DFT (r2SCAN) run on CaF2 (Fm-3m) finished: formation enthalpy = -4.3 eV/atom [measured: formation enthalpy = -1228 kJ/mol (298 K)]
DFT (r2SCAN) run on Li2MgGeO4 (Pmn21), neutral Mg vacancy finished: vacancy-induced Δμ_tot = 2 Bohr magnetons